DFT results

LiMgPO₄ (Pnma) by r²SCAN => shear elastic modulus 66 GPa, E 161 GPa